Computed values

Q: What does r2SCAN meta-GGA give for HfNiCuSi$_2$ (I-4m2)?
A: The nearest neighbours (Cu–Si) is 2.29 Å, the nearest neighbours (Ni–Si) is 2.29 Å and the nearest neighbours (Hf–Si) is 2.86 Å.

Q: What does r2SCAN+rVV10 give for RbUOSe$_2$ (P2$_1$/m)?
A: The nearest neighbours (U–O) is 1.83 Å, the nearest neighbours (Rb–O) is 2.80 Å and the nearest neighbours (U–Se) is 2.80 Å.

Q: What does r2SCAN meta-GGA give for Zr$_2$TiPd (P4/mmm)?
A: The nearest neighbours (Zr–Pd) is 2.91 Å and the nearest neighbours (Zr–Ti) is 2.95 Å.

Task: estimate the r2SCAN meta-GGA result for HoErAg$_2$Se$_4$ (Cmm2).
Answer: nearest neighbours (Ag–Se) 2.70 Å, nearest neighbours (Er–Se) 2.83 Å and nearest neighbours (Ho–Se) 2.84 Å

Task: estimate the r2SCAN meta-GGA result for Li$_2$Yb$_5$O$_4$(BO$_3$)$_3$ (P2$_1$/m).
Answer: nearest neighbours (B–O) 1.36 Å, nearest neighbours (Li–O) 1.89 Å and nearest neighbours (Yb–O) 2.15 Å

Task: estimate the r2SCAN+rVV10 result for Cs2 Ga1 K1 P2 (Ibam).
Answer: nearest neighbours (Ga–P) 2.46 Å, nearest neighbours (K–P) 3.18 Å and nearest neighbours (Cs–P) 3.42 Å

Task: estimate the r2SCAN meta-GGA result for Nb$_4$W$_3$Mo$_2$ (P-3m1).
Answer: nearest neighbours (W–Mo) 2.70 Å, nearest neighbours (Nb–Mo) 2.76 Å and nearest neighbours (Nb–W) 2.78 Å

Task: estimate the r2SCAN meta-GGA result for BaAgInGa$_2$ (Imm2).
Answer: nearest neighbours (Ag–Ga) 2.67 Å, nearest neighbours (Ag–In) 2.79 Å and nearest neighbours (Ba–Ga) 3.49 Å

Q: What does r2SCAN meta-GGA give for LaPdAuSn$_2$ (I-4m2)?
A: The nearest neighbours (Au–Sn) is 2.69 Å, the nearest neighbours (Pd–Sn) is 2.69 Å and the nearest neighbours (La–Sn) is 3.58 Å.

Q: What does r2SCAN meta-GGA give for Fr2NaCrH6 (P-3m1)?
A: The nearest neighbours (Cr–H) is 1.76 Å, the nearest neighbours (Na–H) is 2.27 Å and the nearest neighbours (Fr–H) is 3.23 Å.

Task: estimate the r2SCAN meta-GGA result for Co3RhAs4 (Pm).
Answer: nearest neighbours (Co–As) 2.28 Å and nearest neighbours (Rh–As) 2.38 Å

Task: estimate the r2SCAN+U result for bandylite (Cu[B(OH)$_4$]Cl).
Answer: nearest neighbours (H–O) 0.97 Å, nearest neighbours (B–O) 1.47 Å, nearest neighbours (Cu–O) 1.96 Å and nearest neighbours (H–Cl) 2.26 Å